First-principles data

With LDA, we obtain for SrLaSi4 (space group I-4m2) a calculated band gap of 0.00 eV.

With r²SCAN, we obtain for V2SrBa2O8 (space group R-3m) a V/N of 15.4 Å³/atom.

Calculations on a (010)-oriented surface of SnCdPbTe3 (space group Imm2) (6.3 Å film) with GGA-PBEsol yield an E_surf of 0.17 J/m².

Calculations on a (110)-oriented surface of MnWVTi (space group F-43m) (8.5 Å film) with r²SCAN yield a near-Fermi-level density of states (DOS, window half-width ≈ 0.2 eV) of 1.208 states/eV per atom.